Crystal, Space group, System, Method, Result, expt.
HgBiAs, -, "(11-20)-oriented film, about 8 Å thick, with Zn for the outermost Hg", DFT-r2SCAN, calculated lowest direct bandgap 0.632 eV, -
tetragonal gallium phosphide (GaP), "P4₂/mnm, #136", -, MVS, calculated lowest direct bandgap 2.047 eV, "GaP (F-43m): smallest direct gap 2.78 eV (298 K, at zone centre)"
orthorhombic AgTlS (010) surface, "Pnma, #62", 8.7 Å film, DFT-PBEsol, calculated lowest direct bandgap 1.360 eV, -
tetragonal Si₇C (100) surface, "I-42m, #121", 5.2 Å film, DFT-HSE06, calculated lowest direct bandgap 0.581 eV, -
hexagonal Na₃Ba₃PBi₂ (10-10) surface, "P-62m, #189", 21.7 Å film, DFT (LDA), calculated lowest direct bandgap 0.199 eV, -
tetragonal Cd₂HgS₂Te (100) surface, "I-4m2, #119", 4.3 Å film, vdW-DF3-opt1, calculated lowest direct bandgap 1.113 eV, -
orthorhombic HfSn₂GeO₈ (010) surface, "Cmmm, #65", 10.0 Å film, DFT-r2SCAN, calculated lowest direct bandgap 1.881 eV, -
monoclinic Mg₂Nb₂O₇, "C2/m, #12", -, DFT-HSE06, calculated lowest direct bandgap 5.277 eV, -
trigonal La₂PbI₂, "P-3m1, #164", "isolated sheet, 3 layers", HSE06+D3(BJ), calculated lowest direct bandgap 0.746 eV, -
monoclinic PdP₂S₆, "C2, #5", -, HSE06+D3, calculated lowest direct bandgap 1.615 eV; harmonic mean of the directional hole effective masses 0.811 m_0, -
orthorhombic Al₅P₂AsSb₂ (100) surface, "Imm2, #44", 6.1 Å film, HISS+SOC, calculated lowest direct bandgap 1.047 eV, -
orthorhombic cesium tetrachloroaluminate (CsAlCl₄), "Pnma, #62", "(100) face, 5.8 Å film", r2SCAN+rVV10, calculated lowest direct bandgap 6.273 eV, -